PBEsol on HSE06 geometries run on 4H-SiC, P-on-Si substitution next to a vanadium-on-Si substitution, 4H polytype, charge 0, spin 1, on the quasi-cubic site of Si and the quasi-cubic site of Si, about C1 symmetry, nucleus: P with 4 C at 1.76 to 1.83 Å, part of the defect, 3.11 Å from the atom with the most spin finished: ∫(ρ↑ − ρ↓) dV over the atom's Voronoi cell = 0.020 electrons
HSE06 run on baddeleyite-type HfO2, C-on-O substitution next to a La-on-Hf substitution, charge 0, spin 1/2, on the O site with 4 Hf at a mean 2.20 Å, about C1 symmetry, nucleus: Hf with 6 O at 2.00 to 2.35 Å and 1 C at 2.13 Å, 2.13 Å from the atom with the most spin finished: ∫(ρ↑ − ρ↓) dV over the atom's Voronoi cell = 0.005 electrons, d-orbital spin population in the atom's PAW sphere = 0.003 electrons